First-principles data

1. tetragonal LiBeP(1 0 1) surface (space group P4/nmm), terminated by Li over Be, from the bulk band edges: r2SCAN meta-GGA electron affinity χ 2.02 eV
2. orthorhombic magnesium orthovanadate (space group Cmce), neutral magnesium vacancy defect (Va_{Mg}), site 4a at 0 0 0, Mg-rich: r2SCAN meta-GGA E_f 9.25 eV
3. hexagonal La2Fe2I(10-14) surface (space group P63/mmc), terminated by Fe2I over 2 La: r2SCAN+rVV10 vacuum work function 3.15 eV
4. SrZr0.875Hf0.125O3 (space group Pnma), random solid solution: r2SCAN meta-GGA mean atomic volume 13.9 A^3/atom
5. orthorhombic barium tetratitanate (space group Pmmn), barium self-interstitial (Ba_{i}): r2SCAN with HSE06 band edges (remark: further charges may be stable) (2+/1+) defect level above the top of the valence band 3.90 eV, (2+/1+) defect level below the bottom of the conduction band 0.53 eV
6. ZrNi4Sn (space group F-43m), (110) surface, ending in half a plane of Ni over ZrNi2Sn: r2SCAN meta-GGA Δz of surface Ni (positive away from the slab center) -0.28 Å
7. monoclinic KVO2(SO4)·3H2O(0 0 1) surface (space group P21), terminated by OH over O: r2SCAN meta-GGA surface energy σ 0.23 J/m²
8. half-Heusler MgPdSb(1 1 0) surface (space group F-43m), terminated by MgPdSb over MgPdSb: r2SCAN meta-GGA half the trace of the surface stress tensor (tensile positive) 0.5 N/m
9. tetragonal LuTiSi(1 0 0) surface (space group P4/nmm), terminated by LuTiSi over LuTiSi: r2SCAN meta-GGA surface energy σ 1.79 J/m²
10. orthorhombic cesium tetrathioarsenate (space group Pnma), sulfur self-interstitial (S_{i}): r2SCAN+rVV10 with HSE06 band edges (1-/2-) defect level above the top of the valence band 3.14 eV, (1-/2-) defect level below the bottom of the conduction band 0.33 eV
11. orthorhombic VP2O7(1 0 0) surface (space group Fdd2), terminated by O over P: r2SCAN+U offset of the empty surface band minimum below the bulk CBM 0.57 eV, half the trace of the surface stress tensor (tensile positive) 0.7 N/m
12. tetragonal Ti3Si (space group P42/n), neutral silicon vacancy defect (Vac_{Si}), Si-rich: r2SCAN meta-GGA E_f 3.85 eV
13. Cr0.25Mn0.75B4 (space group Pnnm), random alloy: r2SCAN meta-GGA average nearest-neighbor distance d(Cr–B) 2.16 Å, average nearest-neighbor distance d(Mn–B) 2.15 Å
14. trigonal zirconium ditelluride (space group P-3m1): r2SCAN+rVV10 exfoliation energy (E_exf) 21.0 meV/Å^2, E_exf 97 meV per atom, single-layer electronic density of states at the Fermi energy 0.21 per eV per atom, single-layer band overlap 0.18 eV, work function of the layer 4.97 eV
15. wurtzite-stannite Cu2CdGeS4 (space group Pmn21), Mg on Cu's site, in the growth that favours it most: r2SCAN with HSE06 band edges formation energy E_f of the defect with charge +1 for a Fermi level at the top of the valence band -0.20 eV, formation energy E_f of the defect with charge 0 for a Fermi level at the top of the valence band 1.45 eV
16. monoclinic Sr2YAg5S6 (space group C2/m), fluorine substituting for sulfur (F_{S}), site 4i at 0.4 0 0.27, in the growth that favours it most: r2SCAN with HSE06 band edges formation energy E_f of the defect with charge +1 for a Fermi level at the top of the valence band 0.27 eV, formation energy E_f of the defect with charge 0 for a Fermi level at the top of the valence band 1.84 eV, formation energy E_f of the defect with charge -1 for a Fermi level at the top of the valence band 2.95 eV